DFT results

- Ti3GeO [Pm-3m, no. 221]: optB88-vdW DOS near E_F (about ±0.2 eV) 1.312 states/eV per atom, spin polarization near the Fermi level 6.30 %, largest atomic spin magnetic moment 0.500 μ_B
- WZrS3Se [Pm, no. 6], +4.5% strain along [001], no Poisson relaxation: HSE06 DOS near E_F (about ±0.2 eV) 0.292 states/eV per atom